First-principles data

compound & symmetry & case & theory & remark & result \\
\hline
BaLi$_{2}$PSb & I4mm & - & SOGGA11-X & - & theoretical minimum direct band gap 2.300 eV \\
ordered Ba$_{0.5}$Ca$_{0.5}$MoO$_{4}$ & I$\bar{4}$ & - & DFT-PBEsol & - & theoretical band gap 3.61 eV \\
HfW5Ga2 & P-4m2 & - & DFT-HSE06 & - & K$_{0}$ 242 GPa \\
NbPt & Pmma & - & DFT-PBEsol & without LO-TO splitting & highest-frequency Γ mode without LO–TO splitting 213 1/cm \\
MnP-type PdSi & - & (001) in-plane biaxial strain of -3% & DFT-PBEsol & - & density of states within about 0.2 eV of the Fermi energy 0.287 states/eV per atom; ΔE vs. the undeformed cell 19.47 meV per atom; average in-plane normal stress (+ tensile, − compressive) -7.204 GPa \\
ordered ScAl$_{0.5}$In$_{0.5}$O$_{3}$ & P2$_{1}$/c & - & DFT-HSE06 & - & frequency of the highest optical mode at Γ in the computed cell 712.5 1/cm \\
CaCoO$_{6}$Pt & P312 & using the CaIrPtO$_{6}$ cell parameters & DFT-r2SCAN & - & lowest zone-center optical phonon frequency (negative if imaginary) 138.7 1/cm \\
AgAu$_{3}$C$_{4}$N$_{4}$S$_{4}$ & Pm & - & PET-OMAD-S+D3(BJ) (machine-learned potential) & doubtful: the cell and its end members may not have kept one structure & ΔE$_{mix}$ vs. Pnnm AgCNS and Pnnm AuCNS 2.756 meV per atom \\
Al$_{3}$As$_{5}$BGa & R3m & - & GFN1-xTB (tight binding) & - & Hill shear modulus 29.37 GPa; Young's modulus E in the Hill approximation 78.13 GPa; c$_{11}$ 118.5 GPa; c$_{12}$ 59.99 GPa; c$_{13}$ 46.52 GPa; c$_{33}$ 148.2 GPa \\
ordered Mg$_{0.75}$Zn$_{0.25}$O & P$\bar{6}$m2 & uniaxial strain ∥ [11$\bar{2}$0]: +2% & DFT-r2SCAN & - & V/N 11.1 A^3/atom \\
ordered Zn$_{0.5}$Cd$_{0.25}$Hg$_{0.25}$S$_{0.75}$Se$_{0.25}$ & Pm & +2.4% biaxial strain in (001), no Poisson relaxation & DFT-r2SCAN & - & theoretical minimum direct band gap 0.880 eV \\
NbRh$_{4}$Sc & F$\bar{4}$3m & - & optPBE-vdW & - & K$_{0}$ 200 GPa \\
Ag$_{3}$Cu & I4/mmm & using the Pd$_{3}$Cu cell parameters & DFT-r2SCAN & - & theoretical band gap 0.00 eV \\
Pd2CuAu & P4/mmm & - & DFT-HSE06 & doubtful: it relaxed to a cell whose proportions differ from the given one's by over 8% & K$_{0}$ 151 GPa \\
TiAuAl & P-6m2 & - & EAM (force field) & doubtful: it relaxed to a cell whose proportions differ from the given one's by over 8% & Debye temperature Θ$_{D}$ from the average sound velocity 212.9 K \\
BeCdTe$_{3}$Zn & Cc & - & DFT-HSE06 & - & theoretical band gap 2.50 eV \\
CdK$_{2}$Se$_{4}$Si & I$\bar{4}$2m & using the K$_{2}$CdSiTe$_{4}$ cell parameters & DFT-r2SCAN & without LO-TO splitting & highest-frequency Γ mode without LO–TO splitting 387 1/cm \\
TlFeB2O6 & R-3 & - & PBEsol+SOC & not the ground state & maximum local spin moment 4.022 μ_B; maximum absolute site-resolved orbital moment m$_{orb}$ 0.019 μ_B \\
AsPdY & P6$_{3}$mc & - & mBEEF & - & density of states within about 0.2 eV of the Fermi energy 0.324 states/eV per atom \\
Co$_{3}$Fe$_{2}$Ni & P4mm & - & r²SCAN+rVV10 & - & V/N 11.0 A^3/atom \\
TiCu3S4 & P-43m & - & WC & doubtful: the average over energy may be far from the value at the Fermi level itself, and can even change the other way & density of states within about 0.2 eV of the Fermi energy 1.000 states/eV per atom \\
kesterite Ag$_{2}$SnTe$_{4}$Zn & - & - & DFT-r2SCAN & - & theoretical minimum direct band gap 0.424 eV \\
Bi4Sb2Se3 & P-3m1 & - & HSE06+D3 & - & lowest zone-center optical phonon frequency (negative if imaginary) -44.39 1/cm \\
ZnIn2S2Se2 & C2 & - & SevenNet-0 (machine-learned potential) & - & lowest zone-center optical phonon frequency (negative if imaginary) 66.20 1/cm \\
Ba2AuO4 & I4/mmm & - & WC & - & V/N 16.2 A^3/atom \\
AgZnBiO4 & I-4 & - & DFT (LDA) & doubtful: it relaxed to a cell whose proportions differ from the given one's by over 8% & density of states within about 0.2 eV of the Fermi energy 0.251 states/eV per atom \\
CuInO$_{2}$ & R$\bar{3}$m & using the CuTlO$_{2}$ cell parameters & PET-OMat-S (machine-learned potential) & - & lowest zone-center optical phonon frequency (negative if imaginary) 118.0 1/cm \\
C$_{4}$CaY & Cmmm & uniaxial strain ∥ [001]: +2% & DFT-r2SCAN & - & lattice parameter a 5.263 Å; b-axis lattice constant 6.254 Å; unit-cell parameter c 5.386 Å; ρ$_{calc}$ 3.316 g/cm³; average distance from each atom to its closest neighbor 1.679 Å; minimum first-shell coordination distance d$_{min}$ of Y 2.487 Å \\
ClLaSe & F$\bar{4}$3m & - & DFT-PBEsol & - & static ε$_{r}$ 14.9 \\
BaNiO3 & P63mc & +2% biaxial strain in the (0001) plane, other dimensions held & DFT-PBEsol & doubtful & static ε$_{r}$ 23.5 \\
Al$_{2}$Au$_{2}$BaMg & P$\bar{3}$m1 & - & DFT-PBEsol & - & c$_{33}$ 95.05 GPa; c$_{44}$ 22.30 GPa; Poisson's ratio (Voigt–Reuss–Hill average) 0.290; longitudinal sound velocity v$_{l}$ (polycrystalline) 3.798 km/s; shear sound speed (polycrystalline) 2.064 km/s; Debye temperature Θ$_{D}$ from the average sound velocity 242.3 K \\
anti-ThCr2Si2-type BiLa$_{2}$O$_{2}$ & - & - & r²SCAN+D3(BJ) & - & density of states within about 0.4 eV of the Fermi energy 0.158 states/eV per atom \\